First-principles data

formula & space group & system & theory & remark & diffusion activation energy at constant vacancy concentration [eV] \\
\hline
titanium disilicide (TiSi$_{2}$) & Fddd, orthorhombic & vacancy-mediated migration of Ag, on Ti's site, paired with a vacancy of Ti, axes a < b < c & PBEsol on r2SCAN geometries & the same calculation in r2SCAN missed its lab check; an upper bound & 3.80 \\